Relaxed structures from a DFT study of SiH3CH3 adsorbed on Co/Si-terminated CoSi(100) precovered with 20.5 Co per nm²

They can include metastable forms and reference structures, such as a clean host or a free molecule. Learned potentials proposed many of the starting structures, and made any amorphous part.

A slab (CCo72H6Si49, net moment 39.6 μB), relaxed in rev-vdW-DF2 with the first 48 atoms held:
128
Lattice="12.4992 0 0 -3.1248 9.3744 0 0 0 27.5" pbc="T T F"
Co 0 2.219 6
Co 6.25 2.219 6
Co 3.125 5.344 6
Co 9.374 5.344 6
Co 0 8.469 6
Co 6.25 8.469 6
Si 0.983 0 6.055
Si 7.232 0 6.055
Si 4.107 3.125 6.055
Si 10.357 3.125 6.055
Si 0.983 6.25 6.055
Si 7.232 6.25 6.055
Si 4.687 0.58 6.874
Si 10.937 0.58 6.874
Co 2.468 1.562 6.929
Co 8.718 1.562 6.929
Si 1.562 3.704 6.874
Si 7.812 3.704 6.874
Co -0.657 4.687 6.929
Co 5.593 4.687 6.929
Si -1.562 6.829 6.874
Si 4.687 6.829 6.874
Co 2.468 7.812 6.929
Co 8.718 7.812 6.929
Co 4.687 2.468 8.21
Co 10.937 2.468 8.21
Co 1.562 5.593 8.21
Co 7.812 5.593 8.21
Co -1.562 8.718 8.21
Co 4.687 8.718 8.21
Si 0.58 1.562 8.264
Si 6.829 1.562 8.264
Si 3.704 4.687 8.264
Si 9.954 4.687 8.264
Si 0.58 7.812 8.264
Si 6.829 7.812 8.264
Co 5.344 0 9.138
Co 11.594 0 9.138
Si 3.125 0.983 9.084
Si 9.374 0.983 9.084
Co 2.219 3.125 9.138
Co 8.469 3.125 9.138
Si 0 4.107 9.084
Si 6.25 4.107 9.084
Co -0.906 6.25 9.138
Co 5.344 6.25 9.138
Si 3.125 7.232 9.084
Si 9.374 7.232 9.084
Co 0.005 2.214 10.425
Co 6.25 2.214 10.427
Co 3.13 5.336 10.421
Co 9.377 5.341 10.422
Co 0.001 8.468 10.423
Co 6.254 8.467 10.426
Si 0.991 0.002 10.479
Si 4.112 3.119 10.479
Si 10.364 3.124 10.473
Si 0.99 6.247 10.467
Si 7.239 6.251 10.473
Si 4.113 9.373 10.473
Si 4.674 0.574 11.305
Si 10.928 0.576 11.299
Co 8.726 1.557 11.347
Si 1.555 3.691 11.3
Si 7.8 3.699 11.293
Co -0.648 4.681 11.344
Co 5.603 4.682 11.345
Si -1.575 6.826 11.293
Si 4.675 6.821 11.296
Co 2.482 7.801 11.335
Co 8.729 7.812 11.347
Co 2.486 1.552 11.363
Co 4.706 2.475 12.623
Co 10.954 2.465 12.611
Co 1.583 5.587 12.593
Co 7.832 5.592 12.607
Co -1.534 8.715 12.618
Co 4.709 8.713 12.609
Si 0.611 1.518 12.711
Si 6.85 1.511 12.708
Si 3.725 4.638 12.701
Si 9.977 4.638 12.703
Si 0.611 7.766 12.692
Si 6.856 7.766 12.705
Co 11.547 0.016 13.516
Co 2.161 3.128 13.514
Co 8.409 3.127 13.497
Co -0.963 6.254 13.49
Co 5.289 6.257 13.505
Co 2.176 9.371 13.478
Si 3.173 1.036 13.641
Si 9.402 1.022 13.562
Si 6.28 4.147 13.559
Si 0.035 4.153 13.562
Si 3.146 7.274 13.57
Si 9.402 7.279 13.561
Co 0.045 2.238 14.798
Co 6.303 2.222 14.812
Co 3.194 5.342 14.801
Co 9.439 5.362 14.805
Co 0.097 8.439 14.795
Co 6.319 8.475 14.806
Co 4.056 3.054 15.013
Co 10.284 3.073 14.999
Co 0.934 6.179 14.971
Co 7.189 6.19 14.995
Co -2.146 9.321 14.992
Co 4.042 9.3 14.992
Co 8.595 1.605 15.623
Co 5.481 4.742 15.615
Co -0.788 4.753 15.623
Co 8.604 7.899 15.618
Co 4.737 0.712 15.729
Co 10.924 0.792 15.707
Co 2.28 1.703 15.723
Co 1.529 3.944 15.736
Co 7.817 3.896 15.692
Co -1.561 7.033 15.682
Co 4.707 7.014 15.712
Co 2.387 7.798 15.663
H 5.087 0.518 17.219
H 1.894 1.819 17.235
Si 3.466 1.127 17.611
H -0.524 8.215 18.1
H 3.913 2.245 18.501
C -0.211 9.075 18.711
H 2.068 0.01 19.342
H 0.614 8.756 19.366

A slab (CCo72H6Si49, net moment 38.5 μB), relaxed in rev-vdW-DF2 with the first 48 atoms held:
128
Lattice="12.4992 0 0 -3.1248 9.3744 0 0 0 27.5" pbc="T T F"
Co 0 2.219 6
Co 6.25 2.219 6
Co 3.125 5.344 6
Co 9.374 5.344 6
Co 0 8.469 6
Co 6.25 8.469 6
Si 0.983 0 6.055
Si 7.232 0 6.055
Si 4.107 3.125 6.055
Si 10.357 3.125 6.055
Si 0.983 6.25 6.055
Si 7.232 6.25 6.055
Si 4.687 0.58 6.874
Si 10.937 0.58 6.874
Co 2.468 1.562 6.929
Co 8.718 1.562 6.929
Si 1.562 3.704 6.874
Si 7.812 3.704 6.874
Co -0.657 4.687 6.929
Co 5.593 4.687 6.929
Si -1.562 6.829 6.874
Si 4.687 6.829 6.874
Co 2.468 7.812 6.929
Co 8.718 7.812 6.929
Co 4.687 2.468 8.21
Co 10.937 2.468 8.21
Co 1.562 5.593 8.21
Co 7.812 5.593 8.21
Co -1.562 8.718 8.21
Co 4.687 8.718 8.21
Si 0.58 1.562 8.264
Si 6.829 1.562 8.264
Si 3.704 4.687 8.264
Si 9.954 4.687 8.264
Si 0.58 7.812 8.264
Si 6.829 7.812 8.264
Co 5.344 0 9.138
Co 11.594 0 9.138
Si 3.125 0.983 9.084
Si 9.374 0.983 9.084
Co 2.219 3.125 9.138
Co 8.469 3.125 9.138
Si 0 4.107 9.084
Si 6.25 4.107 9.084
Co -0.906 6.25 9.138
Co 5.344 6.25 9.138
Si 3.125 7.232 9.084
Si 9.374 7.232 9.084
Co -0.007 2.215 10.418
Co 6.257 2.216 10.428
Co 3.127 5.34 10.426
Co 9.376 5.337 10.428
Co 0.007 8.462 10.421
Co 6.248 8.462 10.425
Si 7.241 0 10.482
Si 4.117 3.127 10.471
Si 10.359 3.128 10.483
Si 0.989 6.247 10.475
Si 7.237 6.245 10.479
Si -2.132 9.363 10.457
Si 4.681 0.573 11.295
Si 10.914 0.573 11.293
Co 2.492 1.557 11.324
Si 1.547 3.702 11.295
Si 7.805 3.693 11.307
Co -0.643 4.681 11.349
Si -1.577 6.817 11.295
Si 4.676 6.824 11.299
Co 2.484 7.808 11.347
Co 8.723 7.803 11.343
Co 8.732 1.556 11.36
Co 5.601 4.681 11.351
Si 0.608 1.498 12.612
Co 4.705 2.462 12.609
Co 10.944 2.465 12.629
Co 1.576 5.593 12.618
Co 7.832 5.581 12.621
Co -1.542 8.715 12.591
Co 4.71 8.708 12.629
Si 6.857 1.513 12.72
Si 3.72 4.633 12.711
Si 9.984 4.635 12.726
Si 0.606 7.76 12.692
Si 6.854 7.766 12.72
Co 5.281 0.007 13.502
Co 11.558 0.008 13.474
Co 2.156 3.116 13.49
Co 8.419 3.121 13.527
Co -0.958 6.269 13.487
Co 5.276 6.252 13.5
Si 3.141 1.034 13.565
Si 9.423 1.025 13.605
Si 6.274 4.147 13.564
Si 0.014 4.184 13.612
Si 3.137 7.266 13.572
Si 9.406 7.284 13.571
Co 0.078 2.175 14.651
Co 6.293 2.24 14.815
Co 3.172 5.333 14.808
Co 9.436 5.392 14.801
Co 0.063 8.49 14.774
Co 6.291 8.464 14.827
Co 4.012 3.06 15.002
Co 0.91 6.221 15.013
Co 7.163 6.172 14.987
Co -2.197 9.278 14.987
Co 4.028 9.315 15
Co 10.289 3.063 15.119
Co 2.289 1.634 15.648
Co 5.45 4.731 15.626
Co 2.327 7.897 15.634
Co 4.648 0.796 15.691
Co 10.952 0.823 15.68
Co 8.54 1.611 15.65
Co 1.491 3.889 15.702
Co 7.78 3.923 15.697
Co 4.644 7.014 15.69
Co -1.57 7.074 15.686
Co 8.57 7.861 15.661
Co -0.793 4.776 15.759
H 10.003 4.514 16.119
H 7.159 8.72 16.276
H 0.737 5.301 16.429
Si -0.427 2.678 16.763
C -0.337 2.412 18.625
H 0.047 1.405 18.844
H 11.153 2.505 19.056
H 0.32 3.16 19.093

A slab (CCo72H6Si49, net moment 38.7 μB), relaxed in rev-vdW-DF2 with the first 48 atoms held:
128
Lattice="12.4992 0 0 -3.1248 9.3744 0 0 0 27.5" pbc="T T F"
Co 0 2.219 6
Co 6.25 2.219 6
Co 3.125 5.344 6
Co 9.374 5.344 6
Co 0 8.469 6
Co 6.25 8.469 6
Si 0.983 0 6.055
Si 7.232 0 6.055
Si 4.107 3.125 6.055
Si 10.357 3.125 6.055
Si 0.983 6.25 6.055
Si 7.232 6.25 6.055
Si 4.687 0.58 6.874
Si 10.937 0.58 6.874
Co 2.468 1.562 6.929
Co 8.718 1.562 6.929
Si 1.562 3.704 6.874
Si 7.812 3.704 6.874
Co -0.657 4.687 6.929
Co 5.593 4.687 6.929
Si -1.562 6.829 6.874
Si 4.687 6.829 6.874
Co 2.468 7.812 6.929
Co 8.718 7.812 6.929
Co 4.687 2.468 8.21
Co 10.937 2.468 8.21
Co 1.562 5.593 8.21
Co 7.812 5.593 8.21
Co -1.562 8.718 8.21
Co 4.687 8.718 8.21
Si 0.58 1.562 8.264
Si 6.829 1.562 8.264
Si 3.704 4.687 8.264
Si 9.954 4.687 8.264
Si 0.58 7.812 8.264
Si 6.829 7.812 8.264
Co 5.344 0 9.138
Co 11.594 0 9.138
Si 3.125 0.983 9.084
Si 9.374 0.983 9.084
Co 2.219 3.125 9.138
Co 8.469 3.125 9.138
Si 0 4.107 9.084
Si 6.25 4.107 9.084
Co -0.906 6.25 9.138
Co 5.344 6.25 9.138
Si 3.125 7.232 9.084
Si 9.374 7.232 9.084
Co 0.008 2.212 10.425
Co 6.251 2.216 10.429
Co 3.128 5.335 10.421
Co 9.379 5.341 10.417
Co 0.001 8.47 10.424
Co 6.251 8.468 10.424
Si 0.992 0.001 10.486
Si 7.233 0.004 10.477
Si 4.113 3.116 10.482
Si 10.366 3.119 10.468
Si 0.989 6.251 10.47
Si 7.24 6.254 10.466
Si 4.673 0.573 11.306
Si 10.927 0.574 11.296
Si 1.56 3.689 11.303
Si 7.801 3.698 11.293
Co -0.637 4.676 11.329
Co 5.601 4.683 11.343
Si -1.57 6.829 11.292
Si 4.668 6.825 11.292
Co 2.469 7.8 11.337
Co 8.734 7.811 11.345
Co 2.486 1.553 11.366
Co 8.717 1.56 11.355
Co 4.715 2.466 12.629
Co 10.965 2.463 12.6
Co 1.585 5.59 12.597
Co 7.841 5.597 12.589
Co -1.534 8.712 12.632
Co 4.704 8.718 12.605
Si 0.616 1.51 12.725
Si 3.727 4.639 12.702
Si 9.986 4.637 12.668
Si 6.855 7.767 12.697
Si 6.85 1.518 12.752
Si 0.6 7.771 12.751
Co 11.54 0.004 13.505
Co 2.174 3.129 13.523
Co 8.435 3.147 13.504
Si 0.038 4.142 13.548
Si 6.284 4.182 13.542
Co -0.951 6.231 13.464
Co 5.285 6.272 13.496
Co 2.158 9.347 13.47
Si 3.166 1.027 13.63
Si 9.408 1.024 13.557
Si 3.147 7.277 13.566
Si 9.412 7.275 13.571
Co 0.087 2.246 14.818
Co 6.408 2.363 14.85
Co 9.442 5.326 14.765
Co 3.199 5.362 14.799
Co 6.315 8.473 14.798
Co 0.057 8.523 14.93
Co 4.085 3.098 14.999
Co 10.322 3.064 14.988
Co 0.924 6.215 14.966
Co 7.206 6.173 14.962
Co -2.248 9.346 15.041
Co 4.047 9.355 14.959
Co 4.881 0.864 15.617
Co 8.63 1.62 15.625
Co -0.762 4.722 15.627
Co 5.488 4.796 15.62
Co -1.6 6.931 15.645
Co 8.553 7.873 15.629
Co 10.927 0.792 15.693
Co 2.327 1.725 15.715
Co 1.543 3.973 15.718
Co 4.676 7.062 15.695
Co 2.376 7.859 15.655
Co 7.875 3.937 15.756
H -1.194 8.49 16.138
Si 3.437 0.173 17.043
H 4.952 1.126 17.154
H 2.289 1.385 17.302
C 0.203 8.741 18.726
H 0.901 7.894 18.788
H -0.819 8.371 18.895
H 3.575 0.097 19.51
